Q: What does PBEsol give for Hf3AgGa2 [P4/mmm] (remark: without LO-TO splitting)?
A: The highest optical phonon frequency at Γ is 205 cm⁻¹.

Task: estimate the MACE-MPA-0 (machine-learned potential) result for ZnHg4SSeTe3 [Cm] (remark: without LO-TO splitting).
Answer: highest optical phonon frequency at Γ 217 cm⁻¹

Q: What does r2SCAN give for Be3ZnSeTe3 [Pm] (remark: without LO-TO splitting)?
A: The highest optical phonon frequency at Γ is 516 cm⁻¹.

Q: What does PBEsol give for YHfNO2 [I212121] (remark: without LO-TO splitting)?
A: The highest optical phonon frequency at Γ is 851 cm⁻¹.